Simulation summary

ordered CuSi0.5Ge0.5O3 in #25; r2SCAN+D3(BJ) (remark: doubtful: the cells may be in different spin or electronic states, so their differences needn't come from the stated change); energy of mixing from CuSiO3 and CuGeO3 in the Pmma structure 78.15 meV/atom